Calculated properties

With HSE06 on r2SCAN geometries, we obtain for an H on metal at an O vacancy holding one H (charge +1) in amorphous In-Ga-Zn oxide (In:Ga:Zn = 3:1:1) (remark: such values missed their lab check, which had only other elements; a learned potential made the glass; some sites include a lasting rearrangement of the glass) a size of the quadrupole coupling C_Q of ²H, mean over the 4 sites where it's bonded to 1 In and 1 Zn of 0.049 MHz.
Calculations on the gas-phase oxidative addition of HF to PtCl₂(CO) to form PtHCl₂F(CO) with r2SCAN-D4//ωB97X-D3(BJ) (remark: the same calculation in ωB97M-V missed its lab check on activation energies) yield an enthalpy barrier at 298 K with respect to the free reactants on the singlet potential energy surface of 81.5 kJ/mol.
With HSE06, we obtain for a V_O + SH complex near the a-HfO₂/a-In₂O₃ interface (0.6 Å into the amorphous In2O3 from interface 1) (remark: one site in one model; the passivant doesn't stay bonded at the defect; its depth differs with its charge; this method missed its lab check) a 33S isotropic hyperfine interaction at the main spin-bearing atom, charge state +4 of 36.0 MHz.
Calculations on the Sc_Ga–Li_Ga pair in wurtzite gallium nitride [P6₃mc, No. 186] (charge -2, atom: Li with 4 N at 2.01 to 2.05 Å, part of the defect) with PBEsol ΔSCF on r2SCAN geometries (remark: such values missed their lab check, which had only other elements) yield a Li 1s core-level binding energy shift relative to substitutional Li on the Ga site in charge state -2 of 0.07 eV.
With LAK on r2SCAN geometries, we obtain for the O atom (of those within 4 Å) whose 1s level changes most at an O vacancy (charge +2) in amorphous In-Zn oxide (In:Zn = 1:5) (remark: such values missed their lab check; a learned potential made the glass; some sites aren't minima in HSE06; some sites include a lasting rearrangement of the glass) a ¹⁷O C_Q magnitude (mean of 25 sites) of 2.42 MHz, a smallest absolute ¹⁷O quadrupole coupling constant C_Q among 25 sites of 1.22 MHz, an unsigned ¹⁷O QCC (C_Q), max. over 25 sites of 5.45 MHz, a SD (1σ) of abs(C_Q) for ¹⁷O over 25 sites of 0.98 MHz, a mean abs(C_Q) of ¹⁷O bonded to 2 In and 2 Zn (3 sites) of 2.86 MHz and a mean abs(C_Q) of ¹⁷O bonded to 1 In and 3 Zn (11 sites) of 2.45 MHz.
Calculations on the Nb_Hf–C_O pair in monoclinic hafnium oxide (charge -1, on the O site with 4 Hf at 2.14 to 2.25 Å) with r²SCAN yield an average Bader charge of 2 O atoms 2.3 Å from the defect center (lower-valued of 2 types at that distance) of -1.33 e, a Bader charge on a single O atom at 2.3 Å from the defect centre, the higher of 2 distinct values there of -1.26 e, a QTAIM charge of a single O atom 2.6 Å away from the defect centre of -1.27 e, a QTAIM charge of a single Hf atom 2.6 Å away from the defect centre of 2.54 e, a QTAIM charge of a single Hf atom 2.7 Å away from the defect centre of 2.56 e and a QTAIM charge of a single O atom 2.8 Å away from the defect centre of -1.33 e.
With ωB97X-D3(BJ), we obtain for the transition state of the gas-phase silylation Ir(acac)(cod) + SiHCl3 → Ir(SiCl3)(cod) + Hacac (singlet path, step 2 of 2; Hacac: acetylacetone (enol), acac: acetylacetonate, cod: 1,5-cyclooctadiene) a H-O bond distance (bond that forms during the reaction) of 1.72 Å and a H–O Mayer BO (bond made in the reaction) of 0.04.
Calculations on an In atom (bonded to 5 O; to 4 O without the defect; 2.82 Å from the defect) at interstitial H (charge -1; as a hydroxyl; nearest metals Zn at 2.5 Å, Zn at 2.6 Å, Ga at 2.7 Å, In at 2.7 Å and In at 2.8 Å) in amorphous In-Ga-Zn oxide (In:Ga:Zn = 5:1:6) with r²SCAN (remark: such values missed their lab check, which had only other elements; a learned potential made the glass; it may ionize in a larger cell; metals trap two of the electrons, and in HSE06 such forms are almost never as stable as charge +1; includes a lasting rearrangement of the glass) yield a quadrupole coupling constant C_Q of ¹¹⁵In of 136 MHz and an electric-field-gradient (EFG) asymmetry η of 0.40.
Calculations on ZrO₂:Gd,F (antipolar Pbca, Gd = 12.5% of cations, F = 6.25% of anions) (stress-free, one quasi-random Zr28Gd4O60F4 cell) with r2SCAN+rVV10 yield an average AIM (Bader) charge of Gd of 2.22 e, an average AIM (Bader) charge of Zr of 2.69 e, an average AIM (Bader) charge of O of -1.35 e and an average AIM (Bader) charge of F of -0.82 e.
Calculations on antipolar orthorhombic (Pbca) ZrO2 with N on 3.12% of the anion sites and H on 3.12% of the anion sites (stress-free, Zr32O60N2H2 cell) with r²SCAN (remark: not checked against measurements) yield an energy relative to the polar orthorhombic Pca2_1 phase of -8.2 meV per formula unit.
Calculations on Al on Si's site next to interstitial H in β-Si3N4 [P63/m] (net spin 1 μB at charge -1 and 0 μB at charge -2) with HSE06 + one-dimensional multiphonon theory (remark: one charge is never the lowest (negative U); it has rearranged away from the named sites; the pair isn't bound at some charges; one vibration describes it poorly; depends on where the coupling is taken; such values missed their lab check badly, and real capture can be far faster) yield an electron trapping cross-section at room temperature, direct multiphonon mechanism, trap charge -1 before capture of 8.8e-20 cm², an electron trapping cross-section at 150 K, direct multiphonon mechanism, trap charge -1 before capture of 1.1e-20 cm², an electron trapping cross-section at 450 K, direct multiphonon mechanism, trap charge -1 before capture of 2.9e-19 cm², a C_n (300 K, direct multiphonon capture, defect charge q = -1 before capture) of 1.2e-12 cm³/s and an E_σ for electron capture near 300 K, initial charge state q = -1 of 0.08 eV.
With HSE06-D3//r2SCAN+rVV10, we obtain for Mo(CO)₆ precursor or reactant on a fluorinated hexagonal wurtzite ZnO(10-10) surface with 11.9 fluorine atoms per nm² (coverage 0.75 per nm², intact) (remark: not checked against measurements; the surface is metastable, as it has a lower form) an adsorption energy, negative when adsorption is favourable of -0.69 eV.